Simulation summary

Calculations on Ca₃BN₃ (space group P4/mmm) with PBEsol yield a ΔE_f of -1.2 eV/atom.

Calculations on Y₂MnRu₃Si₄ (space group C222) with PBEsol (remark: doubtful: it relaxed to a cell whose proportions differ from the given one's by over 8%) yield a ΔE_f of -0.8 eV/atom.

With r2SCAN, we obtain for FrAu₃S₂ (space group P3̄m1) a ΔE_f of -0.6 eV/atom.

With PET-MAD-S 1.6+D3(BJ) (machine-learned potential), we obtain for MgZn₄Se₂Te₃ (space group R3m) a ΔE_f of -0.8 eV/atom.

With PBEsol, we obtain for Sr₂TiGeO₆ (space group Fm3̄m) a ΔE_f of -2.8 eV/atom.

With vdW-DF2, we obtain for MgSc₂HfO₆ (space group R3) a ΔE_f of -3.7 eV/atom.

With PBEsol, we obtain for Ga3Al4P3As4 (space group R3m) a ΔE_f of -0.4 eV/atom.

Calculations on BaSr₅O₆ (space group P6̄2m) with mBEEF yield a ΔE_f of -2.9 eV/atom.

Calculations on Zr2Zn3Ga (space group Pmm2) with r²SCAN+SOC (remark: doubtful: it includes the strain energy of another functional's geometry) yield a ΔE_f of -0.5 eV/atom.

With RPA@r²SCAN, we obtain for MgHfF₆ (space group Fm3̄m) a ΔE_f of -3.9 eV/atom.

With r2SCAN, we obtain for Zr3Te2Se (space group R32) a ΔE_f of -1.2 eV/atom.

Calculations on CaLuRh₂ (space group P4/mmm) with PBEsol yield a ΔE_f of -0.6 eV/atom.

Calculations on VFeF₆ (space group R3̄) with r2SCAN (remark: doubtful: the run may have ended in a false, metastable or unconverged electronic or spin state) yield a ΔE_f of -2.9 eV/atom.

Calculations on KAgN₂S₆ (space group R3m) with HSE06 (remark: doubtful: it includes the strain energy of another functional's geometry) yield a ΔE_f of 0.4 eV/atom.

With r2SCAN, we obtain for CaMg₃Te₄ (space group P4̄3m) a ΔE_f of -1.2 eV/atom.

With r²SCAN+D3(BJ), we obtain for MoWS6 (space group P4cc) a ΔE_f of -0.5 eV/atom.

With LDA, we obtain for AlGa₂PAs₂ (space group I4̄m2) (remark: doubtful: it includes the strain energy of another functional's geometry) a ΔE_f of -0.4 eV/atom.

With PET-OMat-S (machine-learned potential), we obtain for ZrRhAl₂ (space group Cmcm) a ΔE_f of -0.8 eV/atom.

Calculations on WPd₂ (space group Immm) with r2SCAN yield a ΔE_f of 0.0 eV/atom.

Calculations on Ti₂NbZn (space group I4/mmm) with HSE06 (remark: doubtful: it includes the strain energy of another functional's geometry) yield a ΔE_f of 0.0 eV/atom.

In the lab, MgSiO3 (enstatite, Pbca) shows a formation enthalpy of -1549 kJ/mol (298 K). Calculations on MgSiO3 (space group Ibam) with r²SCAN+D3(BJ)-ATM (remark: doubtful: it includes the strain energy of another functional's geometry) yield a ΔE_f of -3.0 eV/atom.

Calculations on Cd₆S₂Se₃Te (space group P3m1) with PBEsol yield a ΔE_f of -0.5 eV/atom.

Calculations on Fe₂Zn₂OSe₃ (space group C222) with PBEsol yield a ΔE_f of -0.4 eV/atom.

With PET-OMAD-S (machine-learned potential), we obtain for Al₇P₃As₄ (space group R3m) a ΔE_f of -0.5 eV/atom.